| Formula | System | Theory | Remark | ΔRA relative to the clean boundary [fΩ m²] | Resistance–area product (RA) [fΩ m²] | Mean electron reflection probability [%] | Conductance per area from the Landauer formula [×10¹⁵ S/m²] |
|---|---|---|---|---|---|---|---|
| Cl at the (310)[001] Σ5 STGB of bcc W | substituting for W, 1.26 solute atoms per nm² | PBEsol + SOC + Landauer transport | the same calculation in r2SCAN missed its lab check on pure metals' clean boundaries; may not be converged | 0.27 | 1.51 | 54.8 | 0.3641 |
| Mn substituting for Ni at the (111) twin boundary in MnP-type NiSi | 0.88 solute atoms per nm² | PBEsol + Landauer transport | the same calculation in r2SCAN missed its lab check on pure metals' clean boundaries; what a magnetic solute adds depends strongly on the functional; may not be converged | 0.1 | 1.58 | 49.5 | 0.3140 |
| Si at the Σ9 (114)[1-10] symmetric tilt grain boundary in fcc Ir | substituting for Ir, 0.8 solute atoms per nm² | r2SCAN + Landauer transport | this method missed its lab check on pure metals' clean boundaries; a lower structure may exist; may not be converged | 0.027 | 0.577 | 54.1 | 0.9379 |
| Ta on Si sites of the (113) twin boundary in the C54 polymorph of TiSi2 | 1.4 solute atoms per nm², with a the shortest axis and c the longest | PBEsol + Landauer transport | the same calculation in r2SCAN missed its lab check on pure metals' clean boundaries; may not be converged | 0.060 | 1.72 | 50.8 | 0.2952 |
| Mo substituting for Sc at the Σ11 (113)[1-10] symmetric tilt grain boundary in L12 Al3Sc | 1.81 solute atoms per nm² | PBEsol + Landauer transport | the same calculation in r2SCAN missed its lab check on pure metals' clean boundaries; may not be converged | -0.1 | 1.61 | 48.1 | 0.2983 |
| B at the (20-21)[1-210] symmetric tilt boundary in hexagonal close-packed Ru | interstitial, 4.18 solute atoms per nm² | r2SCAN + Landauer transport | this method missed its lab check on pure metals' clean boundaries; may not be converged | 0.012 | 0.479 | 41.8 | 0.8736 |